HSE06 gives B on C's site next to Mg on Si's site in 4H-SiC in P63mc (4H polytype, charge -2, spin 1/2, on the quasi-cubic site of C and the quasi-cubic site of Si, about C3v symmetry, nucleus: Si with 4 C at 1.89 to 1.91 Å, 2.89 Å from the atom with the most spin) (remark: the isotropic part lacks core polarization) an A$_{iso}$(²⁹Si) of -21.4 MHz and an anisotropic ²⁹Si hyperfine constant b (A∥ = a + 2b) of -0.23 MHz.
HSE06 predicts that Zn on Si's site next to interstitial Cr in diamond cubic Si in Fd-3m (charge 0, spin 2, about Cs symmetry, nucleus: Si with 3 Si at 2.34 to 2.36 Å, 1 Zn at 2.53 Å and 1 Cr at 2.61 Å, 2.61 Å from the atom with the most spin, mean of 2 alike) (remark: the isotropic part lacks core polarization) has an A$_{iso}$(²⁹Si) of 21.8 MHz and an anisotropic ²⁹Si hyperfine constant b (A∥ = a + 2b) of 2.96 MHz.